Calculated properties

Sr₂GdRuO₆ (space group #12) by DFT-r2SCAN → strontium electric field gradient (Vzz) -4.27 ×10²¹ V/m², EFG asymmetry parameter η at the Sr site 0.62, modulus of the strontium nuclear quadrupole coupling e²Qq/h 31.5 MHz, maximum strontium nuclear quadrupole resonance (NQR) frequency 5.08 MHz, gadolinium electric field gradient (Vzz) -5.68 ×10²¹ V/m², EFG asymmetry parameter η at the Gd site 0.35
La₄FeAg (space group #15) by DFT-r2SCAN → formation enthalpy 0.0 eV/atom